| Crystal | Symmetry | Functional | Result |
|---|---|---|---|
| La8GeP5 | I-4 | r2SCAN+rVV10 | cell volume per atom 26 Å³ per atom |
| fergusonite lanthanum niobate | - | r2SCAN meta-GGA | mean La Bader volume 17.6 Å^3; mean Nb Bader volume 10.0 Å^3; mean O Bader volume 14.1 Å^3 |
| tetragonal Rb3V2Cl2F5 | I4/mmm | HSE06 hybrid DFT | computed energy band gap 4.5 eV |
| monoclinic BaZnMn2F8 | P2/m | r2SCAN+U | mean Ba Bader volume 23.7 Å^3; mean Zn Bader volume 8.9 Å^3; mean Mn Bader volume 11.0 Å^3; mean F Bader volume 14.9 Å^3 |
| rhombohedral Ti3Al4C6 | R-3m | r2SCAN meta-GGA | real part of the dielectric function at 633 nm 4.3; imaginary part of the dielectric constant at a wavelength of 633 nm 7.2 |
| orthorhombic TaAl3 (tantalum trialuminide) | Pmmn | r2SCAN meta-GGA | volume-normalized absorption cross section of a small nanosphere in water (400–700 nm) 7.2 μm²/μm³; volume-normalized absorption cross section of a small nanosphere in water (700–1350 nm) 2.4 μm²/μm³ |
| monoclinic K2ThGeTe4 | P2/m | r2SCAN+rVV10 shifted to the HSE06 gap | computed optical absorption onset relative to E_g 0.47 eV; direct absorption edge (α = 10 μm⁻¹) 2.55 eV; optical absorption coefficient for vertical transitions at a wavelength of 589 nm 0.31 per μm; photovoltaic efficiency limit of a 0.5 μm film from direct optical transitions 14.5 % |
| orthorhombic Co2HfSi | Cmcm | r2SCAN meta-GGA | bulk-to-shear modulus ratio 1.52; longitudinal sound velocity v_L 5.73 km/s; shear sound velocity 3.39 km/s; mean sound velocity v_m 3.76 km/s; Debye temperature θ_D 470 K; κ_L,min 1.2 W/mK |
| tetragonal Pd15ZnBi4 | P4/mmm | r2SCAN meta-GGA | bulk elastic modulus 146 GPa |
| tetragonal Mg2Ga4Ge | I4/mmm | r2SCAN meta-GGA | volume-normalized absorption cross section of a small nanosphere in water (400–700 nm) 7.2 μm²/μm³; volume-normalized absorption cross section of a small nanosphere in water (700–1350 nm) 2.6 μm²/μm³ |
| tetragonal SrRh2Si2 | I4/mmm | r2SCAN meta-GGA | bulk elastic modulus 92 GPa |
| triclinic C32H40N2S2 | P-1 | r2SCAN + spin-orbit coupling | valence-band spin splitting 0.00 meV; α (VB spin splitting) 0.00 eV Å; conduction-band spin splitting Δ_c 0.00 meV; conduction-band spin-splitting coefficient α 0.00 eV Å |
| rhombohedral YAgO2 | R-3m | r2SCAN meta-GGA | bulk-to-shear modulus ratio 3.74; longitudinal sound velocity v_L 5.22 km/s; shear sound velocity 2.32 km/s; mean sound velocity v_m 2.62 km/s; Debye temperature θ_D 306 K; κ_L,min 0.85 W/mK |
| monoclinic LiSn2BrCl4 | C2/m | r2SCAN+rVV10 | electron mass parallel to the b-axis 0.37 m0; electron m* at 15° relative to [101] 0.39 m0; electron m* at 5° relative to [10−1] 1.1 m0 |
| tetragonal MnFe2 | I41/amd | r2SCAN meta-GGA | resistivity × MFP, worst axis 80.7 ×10⁻¹⁶ Ω m² |
| PbCdNiF6 | P-31c | r2SCAN+U | electron effective mass in the ab plane 0.63 m0; electron effective mass along the c axis 0.76 m0 |